First-principles data

amorphous In-Ga-O with In:Ga = 1:5, O atom (of those within 4 Å) whose 1s level changes most at interstitial H (charge -1) | HSE06 ΔSCF on r2SCAN geometries (remark: not checked against measurements; a learned potential made the glass; without the cell's charged background, about 0.2 eV higher per unit of positive charge; some sites include a lasting rearrangement of the glass; most sites probably have a lower form) | chemical shift of the O 1s binding energy with respect to its average in the defect-free film, averaged over the 5 O atoms bound to 1 In and 3 Ga: -0.22 eV
tetragonal GeO$_{2}$, Ni$_{Ge}$, charge 0, atom: O with 1 Ni at 1.87 Å and 2 Ge at 1.87 to 1.91 Å, 1.9 Å from the defect | PBEsol ΔSCF on r2SCAN geometries (remark: such values missed their lab check; less sure, as charge may have moved towards the hole) | O 1s core-level shift (CLS) referenced to the ideal bulk crystal: -0.35 eV
amorphous In-Ga-Zn-O (In:Ga:Zn = 3:1:1), O atom (neighbours Zn at 2.12 Å (which has 4 O), In at 2.12 Å (4 O), In at 2.14 Å (4 O), In at 2.18 Å (6 O); 1.92 Å from the defect) at an O vacancy holding one H (charge +1; as H on metal; the missing O was bonded to 3 In and 1 Zn; nearest metals In at 2.1 Å, In at 2.2 Å, Zn at 2.2 Å, In at 2.4 Å and Ga at 2.9 Å) | r2SCAN ΔSCF (remark: not checked against measurements; a learned potential made the glass; without the cell's charged background, about 0.2 eV higher per unit of positive charge) | core-electron binding energy shift ΔCEBE of O 1s from the O mean in the defect-free film: -0.05 eV
amorphous In-Ga-O with In:Ga = 1:2, O atom (of a hydroxyl; neighbours In at 2.17 Å (which has 5 O), In at 2.19 Å (6 O); H at 0.979 Å; 0.98 Å from the defect) at an O vacancy holding two H (charge +2; as one H on metal and a hydroxyl; the missing O was bonded to 2 Ga; nearest metals Ga at 1.8 Å, Ga at 2.0 Å, Ga at 2.7 Å, In at 3.3 Å and In at 3.5 Å) | HSE06 ΔSCF on r2SCAN geometries (remark: a learned potential made the glass; without the cell's charged background, about 0.2 eV higher per unit of positive charge) | core-electron binding energy shift ΔCEBE of O 1s from the O mean in the defect-free film: 0.98 eV